First-principles data

HfZrO4 (Pc), Al on Zr's site next to interstitial H, net spin 0 μB at charge 0 and 1 μB at charge -1 by DD-r2SCAN + one-dimensional multiphonon theory with HSE06 coupling (remark: one charge is never the lowest (negative U); from an extrapolated curve; such values missed their lab check badly, and real capture can be far faster) -> σ_n (direct multiphonon, 300 K, q = 0) 5.8e-15 cm²
alpha-quartz SiO2, oxygen divacancy (VO–VO), net spin 0 μB at charge 0 and 1 μB at charge -1, in a metastable form at charge 0 by HISS + one-dimensional multiphonon theory with HSE06 coupling (remark: such values missed their lab check badly, and real capture can be far faster) -> σ_n (direct multiphonon, 300 K, q = 0) 2.1e-14 cm²
wurtzite GaN, Ga-site Li complexed with Ga-site Sc (LiGa–ScGa), net spin 1 μB at charge -1 and 0 μB at charge -2 by DD-r2SCAN + one-dimensional multiphonon theory with HSE06 coupling (remark: other routes probably dominate; depends on where the coupling is taken; such values missed their lab check badly, and real capture can be far faster) -> σ_n (direct multiphonon, 300 K, q = -1) 1.3e-24 cm²
monoclinic HfO2, Hf-site Si complexed with Hf-site Si (SiHf–SiHf), net spin 1 μB at charge -1 and 0 μB at charge -2 by HSE06 + one-dimensional multiphonon theory (remark: one charge is never the lowest (negative U); such values missed their lab check badly, and real capture can be far faster) -> σ_n (direct multiphonon, 300 K, q = -1) 9.7e-17 cm², σ_n (direct multiphonon, 150 K, q = -1) 2.7e-17 cm², σ_n (direct multiphonon, 450 K, q = -1) 1.6e-16 cm², nonradiative electron capture coefficient at 300 K, direct multiphonon emission, for a center initially in charge state -1 9.1e-10 cm³/s, E_a of the electron capture cross section around 300 K, defect initially in charge state -1 0.04 eV
InGaZnO4 (P2/m, No. 10), Zn-site Li complexed with In-site Sn (LiZn–SnIn), with its cations ordered, on the In site with 6 O neighbours at a mean 2.19 Å, net spin 1 μB at charge +1 and 0 μB at charge 0, in a metastable form at charge +1 by HISS + one-dimensional multiphonon theory with HSE06 coupling (remark: the pair isn't bound at some charges; from an extrapolated curve; such values missed their lab check badly, and real capture can be far faster) -> hole trapping cross-section at 300 K, direct multiphonon mechanism, trap charge 0 before capture 4.3e-15 cm²